Computed values

According to r²SCAN, AgAl<sub>4</sub> (space group R-3m, No. 166) (-1% uniaxial strain along [11-20]) has a lowest zone-center optical phonon frequency (negative if imaginary) of 73.33 cm-1.
According to r²SCAN, BaCo<sub>2</sub>C<sub>2</sub> (space group I4/mmm, No. 139) has a lowest zone-center optical phonon frequency (negative if imaginary) of 88.06 cm-1.
According to r²SCAN+D3(BJ), CNH<sub>6</sub>F (space group R3m, No. 160) (+1.5% biaxial strain in the (0001) plane) has a lowest zone-center optical phonon frequency (negative if imaginary) of 123.5 cm-1.
According to SevenNet-l3i5 (machine-learned potential), Ta2NbCN2 (space group Ama2) has a lowest zone-center optical phonon frequency (negative if imaginary) of 103.9 cm-1.
According to PBEsol+U, ScLiO<sub>2</sub> (space group R-3m, No. 166) has a lowest zone-center optical phonon frequency (negative if imaginary) of -137.7 cm-1.
At the r²SCAN+D3(BJ)-ATM level, K<sub>3</sub>LuNb<sub>2</sub>O<sub>8</sub> (space group P-3m1, No. 164) shows a lowest zone-center optical phonon frequency (negative if imaginary) of -25.69 cm-1, a relative permittivity ε<sub>r</sub> (electronic contribution, averaged over directions) of 3.140, an orientationally averaged refractive index in the long-wavelength limit of 1.772 and a refractive index difference n<sub>e</sub> − n<sub>o</sub> of 0.035.
According to r²SCAN+rVV10, galena (PbS) (space group Fm-3m) (+3% shear strain between [110] and [001]) has a lowest zone-center optical phonon frequency (negative if imaginary) of 47.35 cm-1.
At the SOGGA level, In<sub>4</sub>P<sub>3</sub>Bi (space group Amm2, No. 38) (on the lattice of In4As3Bi) shows a lowest zone-center optical phonon frequency (negative if imaginary) of 21.38 cm-1.
According to r²SCAN, Ga<sub>2</sub>Al<sub>2</sub>AsSb<sub>3</sub> (space group P3m1, No. 156) (+2% biaxial strain in the (11-20) plane) has a lowest zone-center optical phonon frequency (negative if imaginary) of 42.31 cm-1.
According to r²SCAN, InBiOTe (space group Cmme, No. 67) (at 1.5 GPa) has a lowest zone-center optical phonon frequency (negative if imaginary) of -78.64 cm-1.
At the MACE-MPA-0 (machine-learned potential) level, tetragonal RbK4CuO2S (space group P4/mmm) shows a lowest zone-center optical phonon frequency (negative if imaginary) of 35.80 cm-1.
At the optB88-vdW level, YNiP<sub>2</sub> (space group I-4m2, No. 119) shows a lowest zone-center optical phonon frequency (negative if imaginary) of 167.3 cm-1.
According to PET-OMat-S (machine-learned potential), Ca<sub>2</sub>PtAu (space group Amm2, No. 38) has a lowest zone-center optical phonon frequency (negative if imaginary) of 63.27 cm-1.
According to GFN1-xTB (tight binding), WMo<sub>3</sub>SSe<sub>7</sub> (space group P3m1, No. 156) (at 1.5 GPa) (remark: doubtful: it relaxed to a cell whose proportions differ from the given one's by over 8%) has a lowest zone-center optical phonon frequency (negative if imaginary) of 15.46 cm-1.
At the HSE06 level, GaVO<sub>4</sub> (space group I-4, No. 82) (at 4 GPa) shows a lowest zone-center optical phonon frequency (negative if imaginary) of 136.1 cm-1.
According to Stillinger-Weber (force field), CdHgS<sub>2</sub> (space group R3m, No. 160) (at 4.5 GPa) has a lowest zone-center optical phonon frequency (negative if imaginary) of 45.05 cm-1.
According to GGA-PBEsol, Na<sub>2</sub>BiSbSe<sub>4</sub> (space group P2/m, No. 10) has a lowest zone-center optical phonon frequency (negative if imaginary) of 46.38 cm-1.
According to GGA-PBEsol, LaGa<sub>3</sub>Al<sub>4</sub> (space group P4/mmm, No. 123) has a lowest zone-center optical phonon frequency (negative if imaginary) of 53.79 cm-1.
According to r²SCAN, rhombohedral Ni<sub>3</sub>C (+2% uniaxial strain along [11-20]) has a lowest zone-center optical phonon frequency (negative if imaginary) of 128.4 cm-1.
According to HSEsol, Cu<sub>3</sub>AgCl<sub>4</sub> (space group I-42m, No. 121) (-0.8% biaxial strain in the (001) plane) has a lowest zone-center optical phonon frequency (negative if imaginary) of 32.12 cm-1.
In the lab, ZrS2 (P-3m1) shows a thermal conductivity of 2.22 W/(m K). At the GGA-PBEsol level, ZrS<sub>2</sub> (space group C2/m, No. 12) shows a lowest zone-center optical phonon frequency (negative if imaginary) of 67.72 cm-1, a lattice thermal conductivity (κ<sub>xx</sub> + κ<sub>yy</sub> + κ<sub>zz</sub>)/3 at 300 K of 2.929 W/m·K and a direction-averaged lattice contribution to the thermal conductivity at 300 K with every element isotopically pure of 2.945 W/m·K.
At the PET-OMat-S (machine-learned potential) level, PbSi<sub>4</sub>C (space group Imm2, No. 44) shows a lowest zone-center optical phonon frequency (negative if imaginary) of 80.03 cm-1.
At the HSE06 level, Rb<sub>2</sub>Ga<sub>2</sub>SiGe (space group P-6m2, No. 187) (+3% biaxial strain in the (0001) plane, other dimensions held) shows a lowest zone-center optical phonon frequency (negative if imaginary) of 40.71 cm-1.
According to r²SCAN, Ba<sub>2</sub>AlNbO<sub>6</sub> (space group Fm-3m, No. 225) has a lowest zone-center optical phonon frequency (negative if imaginary) of 139.5 cm-1, a lattice thermal conductivity (κ<sub>xx</sub> + κ<sub>yy</sub> + κ<sub>zz</sub>)/3 at 300 K of 8.436 W/m·K and a direction-averaged lattice contribution to the thermal conductivity at 300 K with every element isotopically pure of 8.470 W/m·K.
According to r²SCAN, KMoCl6 (space group R-3) has a lowest zone-center optical phonon frequency (negative if imaginary) of -319.1 cm-1.
Experiment gives unstrained CaF2 (fluorite, Fm-3m) a thermal conductivity of 10 W/(m K) (273 K). According to GGA-PBEsol, fluorite CaF<sub>2</sub> (+3.38% shear strain between [001] and [110]) has a lowest zone-center optical phonon frequency (negative if imaginary) of 232.7 cm-1, a lattice thermal conductivity (κ<sub>xx</sub> + κ<sub>yy</sub> + κ<sub>zz</sub>)/3 at 300 K of 8.172 W/m·K and a direction-averaged lattice contribution to the thermal conductivity at 300 K with every element isotopically pure of 8.207 W/m·K.
At the MACE-MPA-0 (machine-learned potential) level, Mg2Rh4ZnSi (space group P4/mmm) shows a lowest zone-center optical phonon frequency (negative if imaginary) of 118.1 cm-1.
According to rev-vdW-DF2, rhombohedral MoS<sub>2</sub> (+3% uniaxial strain along [11-20]) has a lowest zone-center optical phonon frequency (negative if imaginary) of 276.1 cm-1.
According to GGA-PBEsol, Sn3GeO8 (space group P-4m2) has a lowest zone-center optical phonon frequency (negative if imaginary) of 52.11 cm-1, a lattice thermal conductivity (κ<sub>xx</sub> + κ<sub>yy</sub> + κ<sub>zz</sub>)/3 at 300 K of 6.962 W/m·K, a κ<sub>L</sub> perpendicular to c at 300 K of 8.037 W/m·K, a κ<sub>ph</sub> ∥ c at 300 K of 4.813 W/m·K and a direction-averaged lattice contribution to the thermal conductivity at 300 K with every element isotopically pure of 7.023 W/m·K.
At the GGA-PBEsol level, Pb<sub>2</sub>CoZnO<sub>2</sub>Se<sub>2</sub> (space group P3m1, No. 156) (remark: not the ground state) shows a lowest zone-center optical phonon frequency (negative if imaginary) of 33.68 cm-1.
At the r²SCAN level, MgPt2In (space group Pmm2) shows a lowest zone-center optical phonon frequency (negative if imaginary) of 32.77 cm-1.
At the r²SCAN level, Sc<sub>2</sub>GaP (space group Cmcm, No. 63) (+1% biaxial strain in the (001) plane, other dimensions held) shows a lowest zone-center optical phonon frequency (negative if imaginary) of 80.96 cm-1.